Computed values

r2SCAN+rVV10 predicts that ScRbF4 in P21/m has a shear modulus of 24 GPa and a modulus of elasticity in tension of 59 GPa. DFT (r2SCAN) gives Al4InIrSc in P4/mmm a shear modulus of 65 GPa and a modulus of elasticity in tension of 162 GPa. r2SCAN+rVV10 predicts that ReNbO4Cl4 in Cm has a layer exfoliation energy of 11.7 meV/Å^2 and an electron affinity (EA) of the free-standing layer of 6.16 eV. DFT (r2SCAN) gives Ba4Cd3O4S3 in R3m an O p-orbital contribution to the top of the valence band of 80 %.